Calculated properties

According to r²SCAN+rVV10, t-Hf0.5Zr0.5O2:Ba (P42/nmc) with 3.12% Ba on the cation sublattice and 1.56% charge-compensating V_O on the O sublattice (clamped to the polar phase's (111) plane at -1% biaxial strain, in its own lowest orientation, one quasi-random Zr16Hf15BaO63 cell) (remark: the tetragonal cell is distorted, and is tetragonal only on average) has an average biaxial film stress σf (compressive negative) of -1.5 GPa.